First-principles data

Formula & Case & Theory & Remark & Result \\
\hline
O dangling bond with one Si back-bond near the SiO2/Si0.75Ge0.25(110) interface, with the Si0.75Ge0.25 strained to Si & 5.7 Å into the amorphous SiO2 from interface 1, total charge 0, reaction: O-H + H′2 → O-H′ + HH′ & HISS & one path at one site in one model; the same calculation in HSE06 missed its lab check & forward activation energy 3.00 eV; reverse barrier 3.00 eV; reaction energy, ΔE 0.00 eV \\
As dangling bond (backed by one Al, one Ga and one In) near the interface of Al2O3 on As-terminated In0.5Ga0.5As(001) & 1.1 Å into the In0.5Ga0.5As from interface 1, the upper As-terminated (001) face of In0.5Ga0.5As against Al2O3, total charge 0, reaction: As-H + H′2 → As-H′ + HH′ & DFT-HSE06 & one path at one site in one model; an end point may not be fully relaxed; more than one step, with one saddle converged; not checked against measurements & forward activation energy 0.85 eV; reverse barrier 0.85 eV \\
oxygen vacancy (V_O) in the vicinity of the SiO2/Si(001) interface & 5.9 Å into the amorphous SiO2 from interface 1, total charge +1, reaction: Si-H-Si → Si-Si + H on a nearby anion & HISS & one path at one site in one model; not checked against measurements & forward activation energy 2.40 eV; reverse barrier 1.94 eV; reaction energy, ΔE 0.46 eV \\
O vacancy in the near-interface region of Al-doped HfO2/SiO2 on Si(001) & 0.8 Å into the amorphous SiO2 from interface 2, the first interface of SiO2 with HfO2, total charge +1, reaction: among the atoms of Si-H-Si, a step that breaks Si-H, O-Si and Hf-O and forms Si-Si, O-Hf, O-Hf, O-H, O-Hf and O-Al & HISS & one path at one site in one model; a more direct path may be much lower; an end point may not be fully relaxed; may include a change elsewhere in the stack; the start differs between HSE06 and r2SCAN; not checked against measurements & forward activation energy 3.10 eV \\